A substitutional sodium impurity at the gallium site in zinc indium gallium oxide (ZnInGaO4) in R3m (ordered model, charge -2, no free-carrier scattering, 1e20 defects/cm³) was studied in r²SCAN + T-matrix and Boltzmann transport (remark: this method missed its lab check on dopants that give free carriers; the defect's scattering is probably a little low; the real, disordered material conducts heat much less well), where its mean phonon-defect scattering rate (1.5 THz) equals 2.4 ns⁻¹.